First-principles data

compound & system & functional & atomic volume [Å3/atom] \\
\hline
L21 AlFe2Ta & 4 GPa & PET-MAD-S 1.6+D3(BJ) (machine-learned potential) & 12.2 \\